Simulation summary

## Cl substituting for Ru at the Σ5 (210)[001] symmetric tilt grain boundary in RuAl with the CsCl structure, on a Ru site at a distance of 0.4 Å from the grain boundary plane, 1 solute atom per 1.19 nm² of boundary
r2SCAN meta-GGA results
remark: not checked against measurements; the solute relaxes over 1 Å off that site
segregation energy relative to a substitutional site in bulk RuAl (negative = favorable segregation): -0.53 eV